First-principles data

According to HSE06 on r²SCAN geometries, an In atom (bonded to 5 O; to 6 O without the defect; 3.61 Å from the defect) at interstitial H (charge -1; as a hydroxyl; nearest metals Zn at 2.4 Å, Ga at 2.4 Å, Ga at 2.5 Å, In at 2.7 Å and Zn at 2.7 Å) in melt-quenched amorphous InGaZnO$_4$ (quench rate 270 K/ps) (remark: such values missed their lab check, which had only other elements; a learned potential made the glass; the structure isn't a minimum in HSE06; it may ionize in a larger cell; metals trap two of the electrons, and in HSE06 such forms are almost never as stable as charge +1; the sign means little, as η is near 1) has a ¹¹⁵In NMR quadrupolar coupling parameter C_Q of 259 MHz.